DFT results

When the O + Ir system (two neutral atoms in free space) (lowest electronic state found, relative to the separate atoms) is calculated with scalar-relativistic r2SCAN (remark: not checked against measurements), the pair potential V(r) at r = 0.2 Å is 9606.0 eV, the pair potential V(r) at r = 0.25 Å is 5914.9 eV, the pair potential V(r) at r = 0.3 Å is 3831.7 eV, the pair potential V(r) at r = 0.35 Å is 2554.8 eV, the pair potential V(r) at r = 0.4 Å is 1764.6 eV and the pair potential V(r) at r = 0.45 Å is 1257.2 eV.
We ran r2SCAN-D4//ωB97X-D3(BJ) on Br-atom loss on electron ionization of gaseous MoO₂Br₂ (products: MoO₂Br⁺ + Br + 2 e⁻) (remark: not checked against measurements) and found that its reaction threshold energy from thermochemistry at 0 K is 12.87 eV.
We ran harmonic transition-state theory on optB88-vdW//rev-vdW-DF2 on the reaction Ir(EtCp)(chd)* + O* → Ir(cyclo[CH2CHCHCHCHCH])(EtCp)* + OH* on Ir(211) (chd: 1,3-cyclohexadiene) (remark: the same calculation in rev-vdW-DF2 missed its lab check on barriers; a much lower path may exist) and found that its 200 °C forward rate constant per site at unit coverages, log10(k/s⁻¹) is -7.3, its 300 °C forward rate constant per site at unit coverages, log10(k/s⁻¹) is -3.9, its 400 °C forward rate constant per site at unit coverages, log10(k/s⁻¹) is -1.4 and its log₁₀(k_−1/s⁻¹), reverse step, per site with θ = 1 for each reacting adsorbate, T = 300 °C is -12.0.
When HCOOH on an initially clean (110) surface of RuO₂ (coverage 0.85 per nm², reacted: split into CHO2 (on Ru) and H (on O), 1 O-H bond opened) is calculated with rev-vdW-DF2 (remark: the same calculation in r2SCAN+rVV10 missed its lab check; other products may be lower), the adsorption energy with surface reaction, referenced to the gas-phase molecule (exothermic negative) is -2.61 eV.